Simulation summary

Within PET-OMAD-S (machine-learned potential), Zr2VC3 (P-3m1) is found to have a c44 of 188.7 GPa, a Hill-averaged Poisson ratio of 0.217, an isotropic aggregate V_P of 8.436 km s⁻¹, a v_t (polycrystal) of 5.074 km s⁻¹ and a Θ_D (elastic) of 745.2 K. Within optB88-vdW, Ag2ScZn (Fm-3m, #225) is found to have a c44 of 45.75 GPa and a Hill-averaged Poisson ratio of 0.376. IrPd3 (Pm-3m) was studied in PBEsol, where its c44 equals 130.5 GPa, its direction-averaged ω_p equals 7.790 eV, its directionally averaged resistivity–mean free path product equals 4.495 10⁻¹⁶ Ω m², its Hill-averaged Poisson ratio equals 0.326, its isotropic aggregate V_P equals 5.063 km s⁻¹ and its v_t (polycrystal) equals 2.572 km s⁻¹. BaHP (R3m, #160) was studied in PET-MAD-S 1.6 (machine-learned potential), where its c44 equals 29.17 GPa, its Hill-averaged Poisson ratio equals 0.248, its isotropic aggregate V_P equals 4.115 km s⁻¹, its v_t (polycrystal) equals 2.380 km s⁻¹ and its Θ_D (elastic) equals 270.9 K. C2HfSb2Sc3 (P3m1, #156) was studied in SevenNet-l3i5 (machine-learned potential), where its c44 equals 50.23 GPa, its Hill-averaged Poisson ratio equals 0.301, its isotropic aggregate V_P equals 5.015 km s⁻¹, its v_t (polycrystal) equals 2.674 km s⁻¹ and its Θ_D (elastic) equals 338.8 K. YTi3B8 (P6/mmm) was studied in PET-OMAD-S (machine-learned potential), where its c44 equals 210.8 GPa, its highest Gamma-point phonon wavenumber of the calculated cell equals 905.5 1/cm, its alloy formation enthalpy from the P6/mmm parent compounds YB2 and TiB2 equals 71.09 meV atom⁻¹, its Hill-averaged Poisson ratio equals 0.152, its isotropic aggregate V_P equals 10.33 km s⁻¹ and its v_t (polycrystal) equals 6.619 km s⁻¹. Within PET-MAD-S 1.6 (machine-learned potential), CsRbNa2Se2 (P4mm) is found to have a c44 of 8.81 GPa, a Hill-averaged Poisson ratio of 0.281, an isotropic aggregate V_P of 3.083 km s⁻¹, a v_t (polycrystal) of 1.702 km s⁻¹ and a Θ_D (elastic) of 177.4 K. Within PET-OMat-S (machine-learned potential), KIrSe2 (R3m) is found to have a c44 of 22.21 GPa, a Hill-averaged Poisson ratio of 0.263, an isotropic aggregate V_P of 3.738 km s⁻¹, a v_t (polycrystal) of 2.121 km s⁻¹ and a Θ_D (elastic) of 244.6 K. Al2N3Sc (I-4m2, #119) was studied in SevenNet-0 (machine-learned potential), where its c44 equals 89.10 GPa, its Hill-averaged Poisson ratio equals 0.334, its isotropic aggregate V_P equals 9.199 km s⁻¹, its v_t (polycrystal) equals 4.590 km s⁻¹ and its Θ_D (elastic) equals 672.0 K. In2NTi6 (P4/mmm, #123) was studied in MACE-MPA-0 (machine-learned potential), where its c44 equals 87.81 GPa, its Hill-averaged Poisson ratio equals 0.287, its isotropic aggregate V_P equals 5.517 km s⁻¹, its v_t (polycrystal) equals 3.016 km s⁻¹ and its Θ_D (elastic) equals 394.4 K. Within SevenNet-0 (machine-learned potential), Cd3HgSeTe3 (R3m, #160) is found to have a c44 of 8.39 GPa, a Hill-averaged Poisson ratio of 0.374, an isotropic aggregate V_P of 2.859 km s⁻¹, a v_t (polycrystal) of 1.281 km s⁻¹ and a Θ_D (elastic) of 131.4 K. BaGaOP (P3m1, #156) was studied in PET-MAD-S 1.6 (machine-learned potential), where its c44 equals 37.53 GPa, its Hill-averaged Poisson ratio equals 0.282, its isotropic aggregate V_P equals 4.812 km s⁻¹, its v_t (polycrystal) equals 2.650 km s⁻¹ and its Θ_D (elastic) equals 316.0 K. AuCuY10 (I4/mmm, #139) was studied in PET-OMat-S (machine-learned potential), where its c44 equals 28.60 GPa, its Hill-averaged Poisson ratio equals 0.293, its isotropic aggregate V_P equals 3.520 km s⁻¹, its v_t (polycrystal) equals 1.905 km s⁻¹ and its Θ_D (elastic) equals 205.6 K. InLa2NSr (P4/mmm, #123) was studied in PET-OMat-S (machine-learned potential), where its c44 equals 36.49 GPa, its Hill-averaged Poisson ratio equals 0.226, its isotropic aggregate V_P equals 4.136 km s⁻¹, its v_t (polycrystal) equals 2.460 km s⁻¹ and its Θ_D (elastic) equals 267.5 K. Al3GaIn2P6 (P-4m2, #115) was studied in PET-OMAD-S+D3(BJ) (machine-learned potential), where its c44 equals 47.29 GPa, its Hill-averaged Poisson ratio equals 0.305, its H_V (empirical estimate) equals 5.495 GPa, its isotropic aggregate V_P equals 5.942 km s⁻¹, its v_t (polycrystal) equals 3.149 km s⁻¹ and its Θ_D (elastic) equals 377.7 K. AlAs2B4P3 (R3m, #160) was studied in PET-MAD-S 1.6 (machine-learned potential), where its c44 equals 86.42 GPa, its Hill-averaged Poisson ratio equals 0.176, its H_V (empirical estimate) equals 15.18 GPa, its isotropic aggregate V_P equals 8.303 km s⁻¹, its v_t (polycrystal) equals 5.204 km s⁻¹ and its Θ_D (elastic) equals 708.0 K. Within PET-OMat-S (machine-learned potential), MgZnGa (P63/mmc) is found to have a c44 of 9.97 GPa, a Hill-averaged Poisson ratio of 0.371, an isotropic aggregate V_P of 3.703 km s⁻¹, a v_t (polycrystal) of 1.678 km s⁻¹ and a Θ_D (elastic) of 214.6 K. Within PET-OMAD-S (machine-learned potential), CaGa3Rh (I4mm, #107) is found to have a c44 of 25.37 GPa, a Hill-averaged Poisson ratio of 0.358, an isotropic aggregate V_P of 4.047 km s⁻¹, a v_t (polycrystal) of 1.905 km s⁻¹ and a Θ_D (elastic) of 240.2 K. Within PET-OMAD-S (machine-learned potential), Ba2O3Sr (P-3m1, #164) is found to have a c44 of 45.46 GPa, a Hill-averaged Poisson ratio of 0.270, an isotropic aggregate V_P of 4.729 km s⁻¹, a v_t (polycrystal) of 2.657 km s⁻¹ and a Θ_D (elastic) of 327.1 K. Within SevenNet-0 (machine-learned potential), Al2Au3Ta (P4/mmm, #123) is found to have a c44 of 3.21 GPa, a Hill-averaged Poisson ratio of 0.474, an isotropic aggregate V_P of 3.264 km s⁻¹, a v_t (polycrystal) of 0.721 km s⁻¹ and a Θ_D (elastic) of 94.99 K. Within SevenNet-0 (machine-learned potential), thallic phosphate (I-4, #82) (remark: doubtful: it relaxed to a cell whose proportions differ from the given one's by over 8%) is found to have a c44 of 9.53 GPa, a Hill-averaged Poisson ratio of 0.289, an isotropic aggregate V_P of 2.450 km s⁻¹, a v_t (polycrystal) of 1.335 km s⁻¹ and a Θ_D (elastic) of 166.3 K. ordered Cd0.25Zn0.75O (R-3m, #166) was studied in PET-OMat-S (machine-learned potential), where its c44 equals 51.05 GPa, its Hill-averaged Poisson ratio equals 0.348, its isotropic aggregate V_P equals 5.587 km s⁻¹, its v_t (polycrystal) equals 2.700 km s⁻¹ and its Θ_D (elastic) equals 405.9 K. Within HSE06, AlCaGaSr (F-43m, #216) is found to have a c44 of 36.72 GPa, a Hill-averaged Poisson ratio of 0.216, an isotropic aggregate V_P of 4.401 km s⁻¹, a v_t (polycrystal) of 2.649 km s⁻¹ and a Θ_D (elastic) of 288.0 K. Hf3C2N (P-3m1) was studied in PBEsol, where its c44 equals 208.9 GPa, its direction-averaged ω_p equals 5.471 eV, its basal-plane Drude plasma energy ħω_p equals 5.910 eV, its intraband plasma energy for polarisation parallel to the c axis equals 4.468 eV, its directionally averaged resistivity–mean free path product equals 15.35 10⁻¹⁶ Ω m² and its basal-plane ρλ equals 13.16 10⁻¹⁶ Ω m².